Calculated properties

Crystal & Case & Method & Remark & Result \\
\hline
CHNH* → HCN* + H* on the Al-terminated D0₂₃ ZrAl₃(110) surface & - & RPBE//rev-vdW-DF2 & - & reaction barrier measured from the adsorbed reactant 1.28 eV \\
(111) SrF₂ surface & reaction Sr* + 2 F* + 2 CO(g) → Sr vacancy + SrF2(CO)2(g) at a top Sr atom (originally bonded to 7 F), in-plane supercell area: 1.29 nm2 & RPBE//r2SCAN+rVV10 & not checked against measurements & overall reaction energy per removed atom 4.65 eV \\
amorphous WO3 & reaction W-O + HF → W-F + H-O of one molecule with one W-O bond, at one 1.94 Å bond picked as typical, with the attacked W bonded to 6 O, and the leaving O to 2 W at an angle of 121° to the bond & transition-state theory on r2SCAN+rVV10 & not checked against measurements; a learned potential made the glass; its cells are open ones, with large voids; may be several orders of magnitude too high; the search is unsure in glasses with a metal; the attacked bond doesn't fully break; no tunnelling or back reaction & log₁₀ k (k in s⁻¹, from the reactant complex, 25 °C) -3.5; log10(r/s⁻¹) for the per-bond rate r at 25 °C and an equilibrium gas pressure of 1 bar -4.8 \\
alpha-gallium mononitride & missing gallium atom complexed with a scandium substitutional on gallium, -1 charge state, spin-1, near-Cs symmetry & DD-PBE0 on HSE06 geometries & - & total gallium spin population -0.02 electrons; total nitrogen spin population 2.02 electrons; total scandium spin population 0.00 electrons \\